r2SCAN+rVV10//rev-vdW-DF2 gives the reaction Ni(EtCp)2(g) + 2 SiH4(g) → NiSi2(s) + 2 EtCpH(g) + 3 H2(g) (EtCpH: 1-ethylcyclopentadiene) (remark: this method missed its lab check, putting depositions too far uphill) an electronic reaction energy ΔE_r of -2.01 eV, a ΔG at 200 °C with each gas at 1 bar of -3.03 eV, a ΔG at 300 °C with each gas at 1 bar of -3.25 eV and a ΔG at 400 °C with each gas at 1 bar of -3.47 eV. r2SCAN+rVV10 predicts that a single Al adatom on bare β-Mo2N(001) (unreacted with the surface) (remark: this method missed its lab check; the slab's magnetism may be an artefact) has an atomic binding energy to the surface, referenced to the atom in vacuum (positive if bound) of 4.07 eV. rev-vdW-DF2 predicts that Pt(cyclo[CH2CH2CHCHCH2CHCHCH]) adsorbed on Si-terminated PtSi(011) (axes b < a < c) (remark: this method missed its lab check) has a formation energy w.r.t. Pt(s) + CH₄(g) + H₂(g) of 6.22 eV. r2SCAN on r2SCAN+rVV10 geometries predicts that a surface O atom (bonded to 3 Hf; 2.7 Å below the surface's top heavy atom; one of 12 alike) of amorphous HfO2 with 6.7 F per nm² (remark: one small patch, and a learned potential made the glass; the surface is metastable, as it has a lower form) has a net Bader charge of the oxygen atom in the ground state of -1.30 e, a q_Bader(O) with the core hole (hole charge included) of -0.78 e and a highest minus lowest initial-state O 1s core-level shift (CLS) among like atoms of 0.66 eV. r2SCAN+rVV10 predicts that SiMe3(OH) adsorbed on bare CoSi2(111), ending in a Si-Co-Si trilayer (coverage 0.91 per nm², intact) has a distortion energy of the surface on adsorption of 0.06 eV, a ΔE_def of the adsorbate of 0.19 eV, an interaction energy (E_int) of the distorted fragments, adsorbate and surface of -1.20 eV and a non-local dispersion part of the adsorption energy of -0.38 eV. DFT (r2SCAN) gives 4H-SiC (P63mc) at a substitutional Sb doping level of 7.6×10²⁰/cm³ (1.56% of Si lattice sites) (neutral dopants periodically arranged on hexagonal sites (4 C neighbors, symmetry 3m), undoped lattice constants from r2SCAN, SOC omitted) (remark: not checked against measurements; another form is close in energy, and other methods may prefer it) a root-mean-square matrix element for electron scattering by dopants, multiplied by the cell volume, at wavevector transfer 1.18 Å⁻¹ and 0.00 eV from the band edge of 3 eV Å³. rev-vdW-DF2//r2SCAN+rVV10 gives the reaction O-H* + Hf(NEtMe)4 → O-Hf(NEtMe)3* + HNEtMe (first ligand exchange) on hydroxylated monoclinic ZrO2(001), with 7.5 bridging OH per nm² (simulation cell of area 1.07 nm²) (remark: r2SCAN+rVV10 missed its lab check on barriers) an overall ΔE‡ including the desorption step (greatest rise from any state to any that follows it) of 0.85 eV. r2SCAN-D4//ωB97X-D3(BJ) gives the reaction AlCl(OSiH₃)(g) → AlCl(g) + SiH₃O(g) (remark: not checked against measurements) a 0 K bond dissociation energy of 3.83 eV. hybrid DFT (HSE06) predicts that the vacancy–F complex (V_{Ge}–Fᵢ) in zincblende Si₀.₅Ge₀.₅ (an ordered alloy, charge -2, spin 1/2, about Cs symmetry, nucleus: Si with 4 Ge at 2.41 to 2.45 Å, 2.45 Å from the atom with the most spin, mean of 2 alike) (remark: the isotropic part lacks core polarization) has a smallest-magnitude principal value of the ²⁹Si hyperfine tensor of -37.4 MHz, a ²⁹Si A-tensor principal component of second-largest magnitude of -39.2 MHz and a ²⁹Si A-tensor eigenvalue of greatest magnitude of -56.2 MHz. BEEF-vdW on rescaled rev-vdW-DF2 geometries gives outward hopping of atomic fluorine at the Si-terminated C54-type TiSi₂(111) surface (axes a < b < c, the most weakly bound atom of an adsorbed layer of 10.3 F atoms/nm² (7 per cell), with the others left on the surface, from its most stable site 2.15 to 4.3 Å deep to that up to 2.15 Å deep) (remark: not checked against measurements; the clean surface is partly reconstructed; the layer reconstructs the surface, and other reconstructions may be lower; metastable, as a structure with a displaced host atom lies lower; the saddle leads to a state with a displaced host atom) an overall activation barrier E_a (not ZPE-corrected) of 0.18 eV. ωB97M-V/SMD//B3LYP-D4 gives the aqueous cleavage of the Ti-N bond of Ti(OOH)(OH)2-NHTi(OH)3 (a cluster model of titanium nitride in peroxide) by HF2⁻ (microsolvated by 3 extra waters, 1 mol/L etchant, metal binds the entering ligand first) (remark: this method missed its lab check; the metal has fewer neighbors than in many solids, so may react far more easily than its film; the metal may hold too few waters; ωB97M-V's barriers on metals are below measured ones; forms with a further bridge, which can be much lower, were left out) a ΔG‡(25 °C, largest rise from reactants or any earlier minimum) of 23.5 kJ mol⁻¹ and a log10 of the Eyring rate constant per bond (s⁻¹) at 25 °C and 1 M etchant of 8.7. hybrid DFT (HSE06) predicts that V,N-codoped polar orthorhombic ZrO₂ (Pca2₁) with V on 12.5% of cation sites and N on 6.25% of anion sites (no applied stress, random alloy modelled by one Zr₂₈V₄O₆₀N₄ SQS, single-domain, axis convention: 1 the longest axis, 3 parallel to P on the fluorite-referenced branch) (remark: not checked against measurements; the polar phase is strongly distorted; a more distorted form of the stress-free polar phase is lower) has a piezoelectric charge constant d33 of -3.1 pm/V, a piezoelectric charge constant d31 of -8.9 pm/V, a piezoelectric charge constant d32 of 0.7 pm/V, a piezoelectric charge constant d15 of -10.8 pm/V, a piezoelectric charge constant d24 of 10.4 pm/V and a thin-film piezoelectric coefficient d33,f along c, substrate-clamped of -4.38 pm/V. RPBE ΔSCF on r2SCAN+rVV10 geometries predicts that a Si atom (in C3H9Si; bonded to 3 C, and to Ta of the surface) of reacted SiMe3(NHSiMe3) (split into C3H10NSi (on Ta) and C3H9Si (on Ta)) on TaN(100) (cubic, clean, distorted) (θ = 0.65 nm⁻²) (remark: its lab check passed, but had no case like this; the thin slab distorts; the surface is metastable, as it has a lower form; the slab is probably too thin, so it may be 0.4 eV off; other products may be lower) has a Si 2p3/2 core-electron binding energy (CEBE) from E_F on a scale anchored to one measured line of 99.68 eV. B2GP-PLYP-D3(BJ)//ωB97X-D3(BJ) predicts that gaseous BCl2(NEt2) (name: dichloro(diethylamino)borane) has an IE_v of 9.32 eV. r2SCAN-D4//ωB97X-D3(BJ) predicts that the gas-phase DEA channel Ta(SH)₄ + e⁻ → Ta(SH)₃ + SH⁻ (remark: not checked against measurements; a ground state's spin is unsure) has a thermodynamic energy threshold E_thr at 0 K of 1.62 eV. CCSD(T)//PBE0-D3(BJ) gives the gas-phase reaction TeH(OEt) → TeH(OH) + C2H4 (remark: not checked against measurements) a H_TS − H_reactants at 298 K, single step of 245.2 kJ mol⁻¹.